{"formula": "NbRu2Cu", "sg": "Fm-3m, no. 225", "xc": "HSE06", "elastic constant C44 [GPa]": 105.9, "Poisson's ratio (Hill average)": 0.357}
{"formula": "ordered PbSnSe0.5Te1.5", "sg": "R-3m, no. 166", "xc": "PBEsol", "elastic constant C44 [GPa]": 47.97, "Poisson's ratio (Hill average)": 0.246, "longitudinal speed of sound in a polycrystal [km/s]": 3.396, "transverse speed of sound in a polycrystal [km/s]": 1.970, "elastic Debye temperature [K]": 207.4}
{"formula": "Sc6AlN7", "sg": "R-3, no. 148", "xc": "PBEsol", "elastic constant C44 [GPa]": 153.1, "Poisson's ratio (Hill average)": 0.201, "longitudinal speed of sound in a polycrystal [km/s]": 9.966, "transverse speed of sound in a polycrystal [km/s]": 6.096, "elastic Debye temperature [K]": 907.2}
{"formula": "ordered Zn0.25Cd0.75ZrBi", "sg": "I4mm, no. 107", "xc": "PET-OMat-S (machine-learned potential)", "elastic constant C44 [GPa]": 18.66, "Poisson's ratio (Hill average)": 0.346, "longitudinal speed of sound in a polycrystal [km/s]": 2.943, "transverse speed of sound in a polycrystal [km/s]": 1.429, "elastic Debye temperature [K]": 162.9}
{"formula": "Sc2Ge", "sg": "P-3m1", "xc": "LDA", "elastic constant C44 [GPa]": 11.47}
{"formula": "Zn4AuCu", "sg": "P4/mmm, no. 123", "xc": "PET-MAD-S 1.6 (machine-learned potential)", "elastic constant C44 [GPa]": 66.78, "Poisson's ratio (Hill average)": 0.375}
{"formula": "NiAgAl2", "sg": "Fm-3m, no. 225", "xc": "HSE06", "elastic constant C44 [GPa]": 74.72, "Poisson's ratio (Hill average)": 0.354, "longitudinal speed of sound in a polycrystal [km/s]": 5.433, "transverse speed of sound in a polycrystal [km/s]": 2.580, "elastic Debye temperature [K]": 359.3}
{"formula": "Cd5SSe3Te", "sg": "R3m", "xc": "SevenNet-l3i5 (machine-learned potential)", "elastic constant C44 [GPa]": 11.77, "Poisson's ratio (Hill average)": 0.358, "longitudinal speed of sound in a polycrystal [km/s]": 3.409, "transverse speed of sound in a polycrystal [km/s]": 1.605, "elastic Debye temperature [K]": 172.4}
{"formula": "CaAl2Ge2O8", "sg": "P-3, no. 147", "xc": "rigid-ion Morse (force field)", "elastic constant C44 [GPa]": 35.89, "Poisson's ratio (Hill average)": 0.316, "longitudinal speed of sound in a polycrystal [km/s]": 6.748, "transverse speed of sound in a polycrystal [km/s]": 3.499, "elastic Debye temperature [K]": 491.4}
{"formula": "CaZrIr2", "sg": "P4/mmm, no. 123", "xc": "PBEsol", "elastic constant C44 [GPa]": 61.38, "Poisson's ratio (Hill average)": 0.312, "longitudinal speed of sound in a polycrystal [km/s]": 4.202, "transverse speed of sound in a polycrystal [km/s]": 2.194, "elastic Debye temperature [K]": 276.9}
{"formula": "Ga3Al2P4Bi", "sg": "R3m", "xc": "MACE-MPA-0 (machine-learned potential)", "elastic constant C44 [GPa]": 24.02, "Poisson's ratio (Hill average)": 0.322, "longitudinal speed of sound in a polycrystal [km/s]": 4.953, "transverse speed of sound in a polycrystal [km/s]": 2.541, "elastic Debye temperature [K]": 299.3}
{"formula": "Mn2CoAl", "sg": "P4mm", "xc": "MACE-MPA-0 (machine-learned potential)", "elastic constant C44 [GPa]": 134.8, "Poisson's ratio (Hill average)": 0.210, "longitudinal speed of sound in a polycrystal [km/s]": 5.937, "transverse speed of sound in a polycrystal [km/s]": 3.597, "elastic Debye temperature [K]": 524.8}
{"formula": "ordered Ba0.5Ca0.5As", "sg": "P-6m2, no. 187", "xc": "LDA", "elastic constant C44 [GPa]": 31.55, "Poisson's ratio (Hill average)": 0.267, "longitudinal speed of sound in a polycrystal [km/s]": 4.202, "transverse speed of sound in a polycrystal [km/s]": 2.369, "elastic Debye temperature [K]": 254.3}
{"formula": "Lu2AsO2", "sg": "I4/mmm", "xc": "SevenNet-l3i5 (machine-learned potential)", "elastic constant C44 [GPa]": 7.81, "Poisson's ratio (Hill average)": 0.342, "longitudinal speed of sound in a polycrystal [km/s]": 3.438, "transverse speed of sound in a polycrystal [km/s]": 1.683, "elastic Debye temperature [K]": 219.0}
{"formula": "Sc2MnCo2Sn", "sg": "P-3m1, no. 164", "xc": "MACE-MPA-0 (machine-learned potential)", "elastic constant C44 [GPa]": 45.35, "Poisson's ratio (Hill average)": 0.248, "longitudinal speed of sound in a polycrystal [km/s]": 4.954, "transverse speed of sound in a polycrystal [km/s]": 2.869, "elastic Debye temperature [K]": 379.5}
{"formula": "CdZn3Sn2O8", "sg": "R-3m", "xc": "PET-OMAD-S (machine-learned potential)", "elastic constant C44 [GPa]": 40.43, "Poisson's ratio (Hill average)": 0.372, "longitudinal speed of sound in a polycrystal [km/s]": 5.622, "transverse speed of sound in a polycrystal [km/s]": 2.536, "elastic Debye temperature [K]": 370.9}